At the r²SCAN-D4/SMD//B3LYP-D4 level, the aqueous cleavage of the Si-N bond of Si(OH)3-NHSiH3 (a cluster model of silicon nitride) by F⁻ (6 further explicit waters, etchant at 1 mol/L, associative path) (remark: this method missed its lab check; ωB97M-V's Si-N barriers are far below those from measured etch rates) shows a ΔG‡ at 25 °C (maximum rise in G from the reactants or any prior minimum) of 36.7 kJ mol⁻¹ and a log10(k_Eyring/s⁻¹) per bond at 25 °C with 1 mol/L etchant of 6.4.

At the r²SCAN+rVV10 level, one NH3 molecule in borosilicate glass (Si30B8O72 model, Si:B = 15:4) (at one cell's bottleneck, in a ring of 8 Si, 2 B and 10 O atoms, centred 2.02 Å from the nearest atom of the undisturbed glass, closest contact H to O 2.28 Å, at the transition state) (remark: the glass is a bond-switching model) shows an ω_harm of the guest (highest mode, fixed host) of 3590 cm-1, a 2nd highest harmonic normal-mode frequency of the gas species with the glass network fixed of 3560 cm-1, a 3rd highest harmonic normal-mode frequency of the gas species with the glass network fixed of 3450 cm-1, a 4th largest harmonic wavenumber of the guest species with the host immobilized of 1650 cm-1, a 5th largest harmonic wavenumber of the guest species with the host immobilized of 1630 cm-1 and a 6th largest harmonic wavenumber of the guest species with the host immobilized of 1130 cm-1.

According to rev-vdW-DF2, the band of the wag of NH2 bonded to Si (the higher in wavenumber of 2 such; one mode per cell) at the reacting site after the step N-H* + MoO2Cl2 → N-MoO2Cl* + HCl on 2×1-reconstructed (100) face of silicon with each row consisting of identically oriented NH2–Si–Si–H dimers (1.2 nm² cell) (remark: the product may have lower forms) has a wave number (harmonic) of 626 cm-1.

According to transition-state theory with Eckart tunneling on ωB97M-V//ωB97X-D3(BJ), the protolytic elimination of HCl from Sn(CH3O)Cl3 + CH3OH to form Sn(CH3O)2Cl2 in the gas phase (remark: this method missed its lab check on rates) has a log10 of the high-pressure-limit rate constant (cm³ molecule⁻¹ s⁻¹) at 100 °C of -20.9, a log10 of the high-pressure-limit rate constant (cm³ molecule⁻¹ s⁻¹) at 200 °C of -19.6, a log10 of the high-pressure-limit rate constant (cm³ molecule⁻¹ s⁻¹) at 300 °C of -18.8 and a log10 of the high-pressure-limit rate constant (cm³ molecule⁻¹ s⁻¹) at 400 °C of -18.1.

According to HSE, C on O's site in bixbyite In2O3 (Ia-3) (charge +3, spin 1/2, about C1 symmetry, nucleus: In with 5 O at 2.09 to 2.14 Å, 3.64 Å from the atom with the most spin) (remark: this charge is never the stable one; the isotropic part lacks core polarization) has an indium-115 isotropic HFC constant of 69.8 MHz and an anisotropic ¹¹⁵In hyperfine interaction constant b (A∥ = a + 2b) of 0.95 MHz.

At the r²SCAN-D4//ωB97X-D3(BJ) level, the gas-phase dissociative ionization e⁻ + Fe(C2Me2)(CO)4 → Fe(C2Me2)(CO)3⁺ + CO + 2 e⁻ (C2Me2: 2-butyne) (remark: not checked against measurements; the double hybrid and the other functionals disagree; a ground state's spin is unsure) shows a 0 K thermochemical threshold energy of 8.84 eV.

According to r²SCAN, polar orthorhombic (Pca21) Hf0.5Zr0.5O2 with Se on 1.56% of the anion sites (stress-free, one quasi-random Hf16Zr16O63Se cell, lowest unconstrained path found for polarization reversal in 32 formula units) (remark: not checked against measurements) has a polarization switching barrier of 47.0 meV per formula unit.

At the HSE06 ΔSCF on r²SCAN+rVV10 geometries level, a C atom (in C8H25N4Zr; bonded to 3 H and N; one of 8 alike) of reacted Zr(NMe2)4 (turned into C8H25N4Zr (with H from the slab, on O)) on non-crystalline Al2O3 carrying 7.2 OH per nm² of surface (coverage 0.45 per nm²) (remark: not checked against measurements; one small patch, and a learned potential made the glass; the surface is metastable, as it has a lower form; other products may be lower) shows a C 1s core-level shift (CLS) vs. gas-phase Zr(NMe2)4 C bonded to 3 H and N, mean of 8 alike atoms of -0.57 eV.